Computed values

formula	case	theory	remark	result
atomic Cl adsorbed on Ge(100)-(2×1), with one SH and one H on each dimer, and every SH on the same side of the row	coverage 0.78 per nm²	r²SCAN+rVV10	a self-trapped state could be lower; the gap nearly closes, so it's sensitive to the cell and method	adsorbate net charge from Bader analysis -0.69 e; vacuum level shift upon adsorption 0.49 eV; adsorbate spin magnetic moment from Hirshfeld partitioning (absolute value) 0.04 Bohr magnetons
di-sec-butylamine adsorbed on hydroxylated α-Al2O3(0001), with 15.3 bridging OH per nm²	molecular adsorption, coverage 0.73 nm⁻²	r²SCAN+rVV10	-	adsorbate net charge from Bader analysis 0.02 e; vacuum level shift upon adsorption -0.12 eV
atomic Cl adsorbed on GaN(10-10), with one F on each top Ga and one H on each top N	areal density of adsorbates: 1.01 nm⁻²	r²SCAN+rVV10	-	adsorbate net charge from Bader analysis -0.05 e; vacuum level shift upon adsorption 0.02 eV; adsorbate spin magnetic moment from Hirshfeld partitioning (absolute value) 0.88 Bohr magnetons
adsorbed Ru(CH3C(O)CHC(CH2)O) on Ru(10-15)	-	rev-vdW-DF2	-	q_ads (Bader) -0.73 e; adsorption-induced work function change at a coverage of one adsorbate per 1.35 nm² -0.18 eV; maximum harmonic vibrational wavenumber of the adsorbate 3092 cm^-1
CF2 precursor or reactant on an unpassivated cubic TaN (100) surface, distorted	molecular adsorption, coverage 0.65 nm⁻²	r²SCAN+rVV10	the thin slab distorts; the surface is metastable, as it has a lower form; at best metastable, as a reacted form is lower in r2SCAN+rVV10	adsorbate net charge from Bader analysis -0.92 e; adsorption-induced work function change 0.62 eV
MoNCl3/β-Mo2N(001) (mixed Mo/N termination)	-	rev-vdW-DF2	-	q_ads (Bader) -1.42 e; adsorption-induced work function change at a coverage of one adsorbate per 1.08 nm² 0.55 eV; maximum harmonic vibrational wavenumber of the adsorbate 825 cm^-1
Mo(C2H4)Cl4_ads on molybdenum (110)	-	rev-vdW-DF2	some starts fell apart, so it may be short-lived	q_ads (Bader) -1.72 e; adsorption-induced work function change at a coverage of one adsorbate per 1.12 nm² -0.58 eV; maximum harmonic vibrational wavenumber of the adsorbate 3135 cm^-1
TiI4 adsorbed on Si-terminated C54-TiSi2(111) precovered with 10.3 Cl per nm²	1.36 nm² cell	rev-vdW-DF2	the surface itself rearranges; the layer rearranges into a lower form than its reference; it may split as it lands; the layer has a lower arrangement that the search missed; may include a further rebuilding of the surface	q_ads (Bader) 0.05 e; work function change upon adsorption, ΔΦ -0.05 eV; maximum harmonic vibrational wavenumber of the adsorbate 322 cm^-1
CH3CHC adsorbed on Al3Sc(111) exposing both Al and Sc atoms	-	rev-vdW-DF2	-	q_ads (Bader) -1.45 e; adsorption-induced work function change at a coverage of one adsorbate per 1.16 nm² -0.39 eV; maximum harmonic vibrational wavenumber of the adsorbate 3002 cm^-1
Si2H6 adsorbed on the Rh(111) surface precovered with 4.0 × 10^14 Cl atoms/cm²	A = 1.01 nm²	rev-vdW-DF2	it may split as it lands	q_ads (Bader) 0.11 e; work function change upon adsorption, ΔΦ -0.35 eV; maximum harmonic vibrational wavenumber of the adsorbate 2175 cm^-1
Hf(NEtMe)4 adsorbed on a free sheet of graphene	molecular adsorption, coverage 0.77 nm⁻²	r²SCAN+rVV10	-	adsorbate net charge from Bader analysis 0.01 e; adsorption-induced work function change -0.14 eV
acetylacetone (enol) adsorbed on TiN(111), with a full layer of O in the places of the next N	molecular adsorption, coverage 1.08 nm⁻²	r²SCAN+rVV10	an idealized termination; at best metastable, as a reacted form is lower in r2SCAN+rVV10; a bond of the surface opens	adsorbate net charge from Bader analysis 0.14 e; adsorption-induced work function change -2.28 eV
AlMe3 adsorbed on bare rutile GeO2(110)	molecular adsorption, coverage 0.93 nm⁻²	r²SCAN+rVV10	the gap nearly closes, so it's sensitive to the cell and method; at best metastable, as a reacted form is lower in r2SCAN+rVV10	adsorbate net charge from Bader analysis 0.14 e; vacuum level shift upon adsorption 0.30 eV
adsorbed H2O2 on alpha-quartz SiO2(0001), 9.7 geminal SiOH/nm²	molecular adsorption, coverage 0.70 nm⁻²	r²SCAN+rVV10	-	adsorbate net charge from Bader analysis 0.01 e; vacuum level shift upon adsorption -0.23 eV
CF4 at the β-Si3N4(0001) surface with F and NH densities of 6.0 and 6.0 per nm²	molecular adsorption, coverage 0.67 nm⁻²	r²SCAN+rVV10	-	adsorbate net charge from Bader analysis -0.01 e; vacuum level shift upon adsorption -0.08 eV
CoCp(CO)2 adsorbed on bare monoclinic HfO2(-111)	molecular adsorption, coverage 0.76 nm⁻²	r²SCAN+rVV10	-	adsorbate net charge from Bader analysis -0.10 e; vacuum level shift upon adsorption -0.28 eV
CF4 at the mono-H-terminated Si(111) surface, one H per topmost Si	molecular adsorption, coverage 0.87 nm⁻²	r²SCAN+rVV10	-	adsorbate net charge from Bader analysis -0.02 e; vacuum level shift upon adsorption -0.02 eV
adsorbed C2H6 on bare Ir(111)	molecular adsorption, coverage 0.98 nm⁻²	r²SCAN+rVV10	-	adsorbate net charge from Bader analysis 0.01 e; adsorption-induced work function change -0.38 eV
BI2_ads on copper (111)	-	rev-vdW-DF2	some starts fell apart, so it may be short-lived	q_ads (Bader) -0.24 e; adsorption-induced work function change at a coverage of one adsorbate per 0.9 nm² -0.35 eV; maximum harmonic vibrational wavenumber of the adsorbate 530 cm^-1
AlEt3 adsorbed on amorphous InGaZnO4 with 6.9 OH per nm²	molecular adsorption, coverage 0.86 nm⁻²	r²SCAN+rVV10	one small patch, and a learned potential made the glass; the surface is metastable, as it has a lower form; at best metastable, as a reacted form is lower in r2SCAN+rVV10	adsorbate net charge from Bader analysis 0.02 e; vacuum level shift upon adsorption 0.42 eV
pyridine adsorbed on bare rutile SnO2(110)	molecular adsorption, coverage 0.78 nm⁻²	r²SCAN+rVV10	-	adsorbate net charge from Bader analysis 0.17 e; vacuum level shift upon adsorption -1.45 eV
RuCp2 adsorbed on hydroxylated wurtzite ZnO(10-10), with 3.0 terminal OH, 3.0 bridging OH and 3.0 H2O per nm²	molecular adsorption, coverage 0.75 nm⁻²	r²SCAN+rVV10	-	adsorbate net charge from Bader analysis 0.02 e; vacuum level shift upon adsorption -0.18 eV
CNH2 adsorbed on Al/Co-terminated CoAl(110)	-	rev-vdW-DF2	-	q_ads (Bader) -0.54 e; adsorption-induced work function change at a coverage of one adsorbate per 0.91 nm² -0.86 eV; maximum harmonic vibrational wavenumber of the adsorbate 3503 cm^-1
AlMe2Cl on the (110) face of bare InP	molecular adsorption, coverage 0.68 nm⁻²	r²SCAN+rVV10	-	adsorbate net charge from Bader analysis 0.05 e; vacuum level shift upon adsorption 0.07 eV
CO adsorbed on Al/Ni-terminated NiAl(110) precovered with 4.3 CO per nm²	A = 0.94 nm²	rev-vdW-DF2	-	q_ads (Bader) -0.25 e; work function change upon adsorption, ΔΦ 0.08 eV; maximum harmonic vibrational wavenumber of the adsorbate 1986 cm^-1
O* on Co/Si-terminated CoSi(100)	-	rev-vdW-DF2	-	q_ads (Bader) -1.49 e; adsorption-induced work function change at a coverage of one adsorbate per 1.17 nm² 0.11 eV; maximum harmonic vibrational wavenumber of the adsorbate 539 cm^-1
CH3N(CH2)CH3 adsorbed on W(110)	-	rev-vdW-DF2	-	q_ads (Bader) -0.46 e; adsorption-induced work function change at a coverage of one adsorbate per 1.14 nm² -0.99 eV; maximum harmonic vibrational wavenumber of the adsorbate 3030 cm^-1
BN adsorbed on the (111) facet of NiSi2 with Si as the terminating layer	-	rev-vdW-DF2	-	q_ads (Bader) -1.40 e; adsorption-induced work function change at a coverage of one adsorbate per 1.15 nm² 0.13 eV; maximum harmonic vibrational wavenumber of the adsorbate 1536 cm^-1
adsorbed SiBrCl2 on the silicon-terminated (210) surface of TiSi (indexed with b < c < a)	-	rev-vdW-DF2	-	q_ads (Bader) -0.76 e; adsorption-induced work function change at a coverage of one adsorbate per 0.97 nm² 0.50 eV; maximum harmonic vibrational wavenumber of the adsorbate 487 cm^-1
SiH2 adsorbed on Ni/Si-terminated NiSi(111)	-	rev-vdW-DF2	-	q_ads (Bader) 0.06 e; adsorption-induced work function change at a coverage of one adsorbate per 1.16 nm² -0.08 eV; maximum harmonic vibrational wavenumber of the adsorbate 2112 cm^-1
B2 adsorbed on the (10-12) facet of NbSi2 with Si as the terminating layer	-	rev-vdW-DF2	-	q_ads (Bader) -1.94 e; adsorption-induced work function change at a coverage of one adsorbate per 1.53 nm² 0.00 eV; maximum harmonic vibrational wavenumber of the adsorbate 1111 cm^-1
CNH adsorbed on the Si-terminated (10-11) surface of hexagonal MoSi2	-	rev-vdW-DF2	-	q_ads (Bader) -2.15 e; adsorption-induced work function change at a coverage of one adsorbate per 1.07 nm² -0.26 eV; maximum harmonic vibrational wavenumber of the adsorbate 3306 cm^-1